{"formula": "Ca2La2MgTi3O12", "sg": "P1", "xc": "DFT-r2SCAN", "calculated band gap [eV]": 2.68}